{"formula": "Al₂GaP₃", "sg": "I-4m2", "case": "+2% biaxial strain in the (100) plane, other dimensions held", "xc": "LDA", "reciprocal of the direction-averaged inverse hole effective mass [m₀]": 0.292, "total energy per atom referenced to zero strain [meV per atom]": 10.47, "half-trace of the in-plane stress tensor (compression negative) [GPa]": 4.038}